Calculations on the (112) facet of LiCu$_{3}$ in I4/mmm, tetragonal with r2SCAN yield a work function of 4.02 eV.
Calculations on the Co2 Na1 O4 (001) surface in P2₁/m with r²SCAN+U+rVV10 yield an ionization potential of 2.73 eV.
With r²SCAN, against HSE06's band edges, we obtain for the H interstitial in Zn$_{2}$Be$_{3}$Te$_{5}$ in Cmc2$_{1}$, orthorhombic a defect's donor level, below the conduction-band bottom of 2.09 eV, a defect's acceptor level, above the valence-band top of 0.51 eV, a defect's deepest level, from the nearer band edge of 0.51 eV and a formation energy of interstitial H⁺ at the valence-band top of 1.56 eV.
With r²SCAN+rVV10, we obtain for zinc telluride a calculated least direct gap of 1.84 eV. Experiment gives it a band gap of 2.3 eV (bulk).
With r2SCAN, we obtain for the (110) facet of Mg$_{2}$Cu$_{3}$Be in P4$_{3}$32, cubic a surface energy of 1.48 J/m².
With r2SCAN, we obtain for the (100) facet of TaMnAl in Cmcm, orthorhombic a work function of 4.08 eV.
Calculations on a neutral vacant O site in inverse spinel zinc orthostannate in P4$_{1}$22, tetragonal with r2SCAN yield a change of the net moment by a vacancy of 0.00 μB.
With RPBE, we obtain for the (001) surface of SmPd5Si in P4/mmm an adsorption energy of O by RPBE of -0.96 eV, an adsorption energy of CO by RPBE of -1.24 eV and an adsorption energy of O less that of CO by RPBE of 0.27 eV.